DFT results

1. a-HfO₂ (6.7 OH/nm²), reaction [C2H5S2]* + HfCl4 → Cl* + [C2H5S2]HfCl3 at a full inhibitor layer of 1,2-ethanedithiol (bound by ethanedithiol + OH* → C2H5S2* + H2O; 3.3 per nm²), supercell area of 1.19 nm²: rev-vdW-DF2//r²SCAN+rVV10 (remark: not checked against measurements; an unconfirmed saddle; one patch of a glass that a learned potential made) E_TS − E(separated reactants) -0.48 eV, activation barrier from the adsorbed state 0.51 eV